DFT results

r²SCAN+rVV10 run on W(CO)6 adsorbed on a free monolayer of h-BN, coverage 0.74 per nm², intact finished: shortest nonbonded distance from adsorbate O to surface B = 3.21 Å